DFT results

Crystal, Space group, System, Functional, Remark, Result
wurtzite GaN, -, "Pt_Ga center, charge +1, spin 1, about Cs symmetry, nucleus: Ga with 4 N at 1.93 to 1.96 Å, 3.22 Å from the atom with the most spin", PBEsol on HSE06 geometries, the ground state is unsure; the isotropic part lacks core polarization, isotropic hyperfine parameter a(⁶⁹Ga) -14.9 MHz; axial hyperfine coupling constant b of ⁶⁹Ga (with A∥ = a + 2b) 0.74 MHz
the gas-phase protolysis YCp3 + N2H4 → Y(NH2NH)Cp2 + CpH, -, -, transition-state theory with Eckart tunneling on ωB97M-V//ωB97X-D3(BJ), this method missed its lab check on rates, "log10 per-collision reaction probability (HPL, 100 °C) -12.3; log10 per-collision reaction probability (HPL, 200 °C) -10.8; log10 per-collision reaction probability (HPL, 300 °C) -9.7; log10 per-collision reaction probability (HPL, 400 °C) -8.9"
polar orthorhombic (Pca21) HfO2 with Y on 6.25% of the cation sites and W on 3.12% of the cation sites, -, "zero stress, single Hf29Y2WO64 SQS, homogeneous polarization switching via Pbcm, O ions crossing the cation planes", DFT-LDA, the same calculation in r2SCAN+rVV10 missed its lab check; real films switch at far lower fields, "intrinsic coercive field from the maximum slope of the switching path, forward 18.9 MV/cm; homogeneous-switching coercive field from the path's steepest slope, backward 19.0 MV/cm"
Al3 Zr1, No. 139, "free-standing (001) slab, 1.08 nm thick,, D0₂₃, 7 layers, double-sided Al termination with the cleavage plane 2.14 Å above the next Al/Zr layer, 300 K, conduction along [010]", PBEsol + non-self-consistent spin-orbit coupling on rescaled r²SCAN geometries, not checked against measurements, ballistic conductance per unit width G/W 7.97 G₀/nm; conductance per unit cross-section in the ballistic limit 0.575 ×10¹⁵ S/m²; specific ballistic conductance (G/A) divided by its bulk value 1.30; σ/σ_bulk in the constant relaxation time approximation with τ = τ_bulk 1.15
amorphous Ga-Zn-O with Ga:Zn = 1:1, -, "O atom (bonded to 2 Ga and 1 Zn; 2.82 Å from the defect) at an O vacancy holding one H (charge -1; as H on metal; the missing O was bonded to 1 Ga and 2 Zn; nearest metals Ga at 1.7 Å, Zn at 2.0 Å, Zn at 2.3 Å, Zn at 2.8 Å and Ga at 3.6 Å)", r²SCAN, such values missed their lab check; a learned potential made the glass; it may ionize in a larger cell; metals trap two of the electrons, oxygen-17 quadrupolar coupling C_Q 4.97 MHz; EFG asymmetry parameter η 0.89
interstitial In near the interface of amorphous HfO2 on amorphous In3GaZn2O8, -, "5.3 Å into the amorphous HfO2 from interface 1, bonded to 6 O at charge +3, bonded to 1 Hf + 4 O at charge +1, Fermi level at the VBM of amorphous In3GaZn2O8, against tetragonal In", HISS, one site in one model; includes a wider rearrangement of the stack; the defect moves or rebonds away from this site; not converged with the cell's size; a hybrid's energy for a metal is a doubtful reference; not checked against measurements, ΔH_f (q = +2) -2.17 eV; ΔH_f (q = +1) 0.43 eV
the gas-phase ligand exchange MoCp2Cl2 + AlH3 → MoHCpCl2 + AlH2Cp, -, -, PW6B95-D3(BJ)//ωB97X-D3(BJ), not checked against measurements, enthalpy change at 298 K from the separated reactants to the singlet activated complex of step 2 of 2 -23.7 kJ mol⁻¹
amorphous As2Se3, -, "reaction As-Se + H2 → As-H + H-Se of one molecule with one As-Se bond, at one 2.45 Å bond picked as typical, with the attacked As bonded to 3 Se, and the leaving Se to 2 As at an angle of 85° to the bond", r²SCAN+rVV10, this method missed its lab check on reaction energies; a learned potential made the glass, "ΔE_rxn (vs. free molecule + empty glass, negative = favourable) 0.45 eV"